bare TiN(100), surface Ti atom (bonded to 5 N, and to Cl of the adsorbate; 0.1 Å below the adsorbate-free surface's top heavy atom; one of 3 alike) beside intact adsorbed BCl3, coverage 0.86 per nm²; RPBE ΔSCF on r2SCAN+rVV10 geometries (remark: its lab check passed, but had no case like this); core-level Ti 2p3/2 binding-energy shift (relative to the substrate's own line) 0.03 eV
clean anatase TiO2(101) surface, surface Ti atom (bonded to 5 O, and to Cl of the adsorbate; 0.5 Å below the adsorbate-free surface's top heavy atom; one of 3 alike) beside the adsorbed product of the step HfCl3* → HfCl2* + Cl* (earlier: HfCl4 dissociates at its bond to Cl), coverage 0.86 per nm²; PBEsol ΔSCF on r2SCAN+rVV10 geometries (remark: its lab check passed, but had no case like this; the product may have lower forms; less sure for a transition metal in a compound); core-level Ti 2p3/2 binding-energy shift (relative to the substrate's own line) -0.24 eV
bare C54-TiSi2(001), surface Ti atom (bonded to H and 7 Si, and to C of the adsorbate; level with the adsorbate-free surface's top heavy atom) beside intact adsorbed SiMe3(NHSiMe3), coverage 0.64 per nm²; r2SCAN ΔSCF on r2SCAN+rVV10 geometries (remark: its lab check passed, but had no case like this; the thin slab distorts; the surface is metastable, as it has a lower form; a bond of the surface opens); core-level Ti 2p3/2 binding-energy shift (relative to the substrate's own line) 0.57 eV; initial-state part of the Ti 2p3/2 shift (relative to the substrate's own line) 0.96 eV; final-state (screening) part of the Ti 2p3/2 shift (relative to the substrate's own line) -0.39 eV